PBEsol gives Cr₃GaC (space group Cmcm) an average volume per atom of 10.9 Å³ per atom.